DFT results

r²SCAN gives the (100) facet of ordered Mg₀.₈Zn₀.₂O (No. 12) (8.6 Å slab) a surface energy of 3.35 J/m². GGA-PBE gives the (010) facet of ordered WGe₀.₅Si₁.₅ (No. 38) (9.1 Å slab) (remark: doubtful: it includes the strain energy of another functional's geometry) a surface energy of 2.06 J/m².